{"compound": "GeS2 in the amorphous state", "system": "reaction S-S + NH3 → S-NH2 + H-S of one molecule with one S-S bond, at one 2.05 Å bond picked for a low transition state and for a low product, with the attacked S bonded to 1 S and 1 Ge, and the leaving S to 1 S and 1 Ge at an angle of 104° to the bond, with the molecule beside it, before it reacts", "method": "r²SCAN+rVV10", "remark": "a learned potential made the glass; other bonds change too", "QTAIM charge of the attacked S center [e]": -0.33, "Bader charge on the leaving S atom [e]": -0.34, "Bader charge of the molecule-derived N [e]": -1.31, "q_Bader(transferred H) [e]": 0.48}